Calculated properties

With r²SCAN, we obtain for the point defect V_S⁰ in Hg3ZnS2Se2 in Cmm2 (32-atom supercell, referenced to the pure elements) a formation energy of 1.7 eV.

Calculations on the point defect V_Ga⁰ (site 3 of 3) in Ga3Al3NAs5 in Pm (24-atom supercell, referenced to the pure elements) with r2SCAN-L (remark: doubtful: it includes the strain energy of another functional's geometry) yield a formation energy of 3.2 eV.

With r2SCAN+D3(BJ), we obtain for the point defect V_Pd⁰ (next to 8 Pd and 4 Ti) in Ti2Pd5 in P-1 (supercell of 28 atoms, under palladium-rich conditions) (remark: doubtful: it includes the strain energy of another functional's geometry) a formation energy of 2.3 eV.

With GGA-PBEsol, we obtain for the point defect V_Se⁰ in NpAsSe in P4/nmm (24-atom supercell, referenced to the pure elements) a formation energy of 3.7 eV.